Calculated properties

| Crystal | Symmetry | System | Method | Remark | Result |
|---|---|---|---|---|---|
| amorphous In-Ga mixed oxide with a molar In-to-Ga ratio of 3:1 | - | O atom (neighbours In at 2.07 Å (which has 4 O), In at 2.15 Å (6 O), In at 2.20 Å (6 O); 2.83 Å from the defect) at an O vacancy (charge 0; the missing O was bonded to 2 In and 1 Ga; nearest metals Ga at 1.6 Å, In at 2.0 Å, In at 2.2 Å, Ga at 3.0 Å and In at 3.5 Å) | r2SCAN | not checked against measurements; a learned potential made the glass; with the core hole its sign may differ | O 1s BE shift (initial state only) vs. mean O BE of the defect-free film 0.23 eV; initial-state chemical shift of the O 1s XPS binding energy from the same atom's defect-free value 0.28 eV |
| diamond cubic Si | Fd-3m | Pt on Si's site next to Sn on Si's site, net spin 1 μB at charge +1 and 0 μB at charge 0 | DD-r²SCAN | the spin is unsure; such values missed their lab check | classical (Franck-Condon) emission energy for radiative electron capture at charge +1 0.62 eV; vertical photoionisation energy for electron release from charge state 0 0.92 eV; vertical emission energy for recombination of a valence band hole with the defect in charge state 0 0.23 eV; vertical hole photoionization energy of the defect in charge state +1 0.53 eV |
| pristine Mo(110) | - | reaction [C6H5N]H* + ZnEt2 → [C6H5N]ZnEt* + C2H6 (ZnEt2 = diethylzinc) at a full inhibitor layer of aniline (bound by aniline → C6H6N* + ½ H2; 2.6 per nm²), supercell area 1.54 nm², p_gas = 10 Pa | transition-state theory on optB88-vdW//r²SCAN+rVV10 | not checked against measurements; its electronic state is in doubt; with estimated vibrations | Arrhenius activation energy of the reaction from the adsorbed state at 250 °C 1.43 eV; log10[k(250 °C)/s⁻¹] for the adsorbed precursor state reacting -0.6; decadic logarithm of the reverse reaction rate constant, k in s⁻¹, at 250 °C -7.2; Arrhenius activation energy for desorption of the gaseous product at 250 °C 0.35 eV; log10 of the first-order rate constant for desorption of the gaseous product in s⁻¹ at 250 °C 10.1 |
| perovskite CaTiO3 with 1 Mg substituting for Ti and 1 O vacancy per 8 formula units | - | most stable of the configurations tested, unstressed, P1 space group | DD-PBE0 on r²SCAN+rVV10 geometries | not checked against measurements | theoretical Eg 3.97 eV |